[vdW-DF-C09] Ba₂PI (112̄0) surface (space group R3̄m, rhombohedral), 7.0 Å thin film: electron affinity = 1.6 eV
[SCAN+rVV10] Pb₃TeO₄I₂ (010) surface (space group Amm2, orthorhombic), 11.4 Å thin film: electron affinity = 4.3 eV